First-principles data

compound; space group; theory; Sn 5s PDOS per atom integrated over occupied states; normalized first moment of the occupied Sn 5s projected density of states about the VBM [eV]; Sn 5p PDOS per atom integrated over occupied states; S 3p PDOS per atom integrated over occupied states; normalized first moment of the occupied S 3p projected density of states about the VBM [eV]
CaSn3S4; Pm; r2SCAN+rVV10; 1.8; -6.16; 1.8; 4.8; -3.63